gas-phase dissociation PMe2(SMe)⁺ → PMe2 + SMe⁺ by ωB97M-V//ωB97X-D3(BJ) (remark: not checked against measurements) => dissociation energy at 0 K 4.33 eV
Mn(OH)₂⁺ formation from gaseous MnO(OH)₂⁺ by neutral loss of O by ωB97M-V//ωB97X-D3(BJ) (remark: not checked against measurements; unsure, as CCSD(T) disagrees; a ground state's spin is unsure; spin-contaminated) => dissociation energy at 0 K 2.14 eV
gas-phase dissociation GaMe(OAc)⁺ → GaMe + OAc⁺ (rearranged) by ωB97M-V//ωB97X-D3(BJ) (remark: not checked against measurements) => dissociation energy at 0 K 4.39 eV
loss of Cl⁻ from gaseous YOCl⁻ to give YO by ωB97M-V//ωB97X-D3(BJ) (remark: not checked against measurements) => dissociation energy at 0 K 2.48 eV
the gas-phase dissociation SnCl(OH)⁺ → SnCl + OH⁺ by ωB97M-V//ωB97X-D3(BJ) (remark: not checked against measurements) => dissociation energy at 0 K 7.18 eV
dissociation of Si(SH)₄⁺ into Si(SH)₃⁺ and SH in the gas phase by ωB97M-V//ωB97X-D3(BJ) (remark: not checked against measurements) => dissociation energy at 0 K 1.27 eV
gas-phase dissociation n-C3F7⁺ → C2F4⁺ + CF3, parent molecule: heptafluoropropyl radical by ωB97M-V//ωB97X-D3(BJ) (remark: not checked against measurements) => dissociation energy at 0 K 2.53 eV
gas-phase dissociation SnEtCl⁺ → SnCl + C2H5⁺ by ωB97M-V//ωB97X-D3(BJ) (remark: not checked against measurements) => dissociation energy at 0 K 2.03 eV
gas-phase dissociation TiCl3(NEt2)⁻ → TiCl2(NEt2) + Cl⁻ by ωB97M-V//ωB97X-D3(BJ) (remark: not checked against measurements) => dissociation energy at 0 K 2.71 eV
gas-phase dissociation IrCp(C2H4)(CO)⁻ → Ir(C2H4)(CO)⁻ + Cp by ωB97M-V//ωB97X-D3(BJ) (remark: not checked against measurements; the ion is at best metastable; a dipole-bound anion wouldn't show in this basis) => dissociation energy at 0 K 2.27 eV
the gas-phase dissociation Ru(allyl)Br(CO)⁻ → Ru(allyl)(CO)⁻ + Br by ωB97M-V//ωB97X-D3(BJ) (remark: not checked against measurements; a ground state's spin is unsure) => dissociation energy at 0 K 4.29 eV
gas-phase dissociation Sn(iPr)(NMe2)2⁺ → Sn(NMe2)2 + iPr⁺ by ωB97M-V//ωB97X-D3(BJ) (remark: not checked against measurements) => dissociation energy at 0 K 1.92 eV
the gas-phase dissociation TiF4(NH3)⁺ (in loosely held pieces) → TiF3(NH3) + F⁺ by ωB97M-V//ωB97X-D3(BJ) (remark: not checked against measurements) => dissociation energy at 0 K 12.38 eV
loss of Cl⁻ from gaseous TiClI⁻ to give TiI by ωB97M-V//ωB97X-D3(BJ) (remark: not checked against measurements; a ground state's spin is unsure) => dissociation energy at 0 K 2.87 eV
the gas-phase dissociation ScBr⁺ → Sc⁺ + Br by ωB97M-V//ωB97X-D3(BJ) (remark: not checked against measurements; includes a large, rough spin-orbit shift) => dissociation energy at 0 K 3.79 eV
the gas-phase dissociation NbCl4⁻ → NbCl3⁻ + Cl by ωB97M-V//ωB97X-D3(BJ) (remark: not checked against measurements) => dissociation energy at 0 K 4.58 eV
loss of O⁻ from gaseous FeOBr₂⁻ to give FeBr₂ by ωB97M-V//ωB97X-D3(BJ) (remark: not checked against measurements; unsure, as CCSD(T) disagrees) => dissociation energy at 0 K 4.73 eV
gas-phase dissociation Zr(iPr)(OMe)3⁻ → Zr(iPr)(OMe)2⁻ + OCH3 by ωB97M-V//ωB97X-D3(BJ) (remark: not checked against measurements; the ion is at best metastable) => dissociation energy at 0 K 4.33 eV
gas-phase dissociation RuH2(CO)2⁺ (rearranged) → RuH2(CO) + CO⁺ by ωB97M-V//ωB97X-D3(BJ) (remark: not checked against measurements) => dissociation energy at 0 K 7.85 eV
gas-phase dissociation SiF2(NEt2)⁺ → SiF2⁺ + NEt2 by ωB97M-V//ωB97X-D3(BJ) (remark: not checked against measurements) => dissociation energy at 0 K 5.77 eV
gas-phase dissociation GaH3(PH3)⁺ (in loosely held pieces) → GaH3 + PH3⁺ by ωB97M-V//ωB97X-D3(BJ) (remark: not checked against measurements) => dissociation energy at 0 K 2.11 eV
dissociation of FeI(CO)₃⁺ into FeI(CO)₂⁺ and CO in the gas phase by ωB97M-V//ωB97X-D3(BJ) (remark: not checked against measurements; far from the other functionals; a ground state's spin is unsure) => dissociation energy at 0 K 0.80 eV
gas-phase dissociation IrCp(C2Me2)⁻ → Ir(C2Me2) + Cp⁻, C2Me2: 2-butyne by ωB97M-V//ωB97X-D3(BJ) (remark: not checked against measurements) => dissociation energy at 0 K 3.16 eV
anion bond dissociation (RhF⁻ → F + Rh⁻, gas phase) by ωB97M-V//ωB97X-D3(BJ) (remark: not checked against measurements; unsure, as CCSD(T) disagrees; a ground state's spin is unsure; an atom's spin-orbit lowering may be too small) => dissociation energy at 0 K 4.31 eV
bond cleavage in gaseous SnFCl⁻ yielding SnF⁻ and a neutral Cl atom by ωB97M-V//ωB97X-D3(BJ) (remark: not checked against measurements) => dissociation energy at 0 K 4.33 eV
gas-phase dissociation AlH3(py)⁺ → AlH2(py) + H⁺, py: pyridine by ωB97M-V//ωB97X-D3(BJ) (remark: not checked against measurements) => dissociation energy at 0 K 8.51 eV
the gas-phase dissociation GeH2(OMe2)⁺ → GeH2 + Me2O⁺ by ωB97M-V//ωB97X-D3(BJ) (remark: not checked against measurements) => dissociation energy at 0 K 3.06 eV
the gas-phase dissociation MoCp(OH)2⁻ → MoCp(OH) + OH⁻ by ωB97M-V//ωB97X-D3(BJ) (remark: not checked against measurements) => dissociation energy at 0 K 2.84 eV
bond cleavage in gaseous GeH₂(GeH₃)⁻ yielding GeH(GeH₃)⁻ and a neutral H atom by ωB97M-V//ωB97X-D3(BJ) (remark: not checked against measurements) => dissociation energy at 0 K 2.97 eV
gas-phase dissociation GaMe2(NMe3)⁻ → GaMe2⁻ + NMe3 by ωB97M-V//ωB97X-D3(BJ) (remark: not checked against measurements) => dissociation energy at 0 K 0.22 eV
the gas-phase dissociation W(CO)(NO)⁻ → W(NO)⁻ + CO by ωB97M-V//ωB97X-D3(BJ) (remark: not checked against measurements; spin-contaminated; a ground state's spin is unsure) => dissociation energy at 0 K 1.44 eV
the gas-phase dissociation GeCl3(OSiMe3)⁺ → GeCl2(OSiMe3) + Cl⁺ by ωB97M-V//ωB97X-D3(BJ) (remark: not checked against measurements) => dissociation energy at 0 K 7.43 eV